DFT results

Ti8Co5Ir3 intermetallic (#139)
functional: HSE12
calculated band gap E_g: 0.00 eV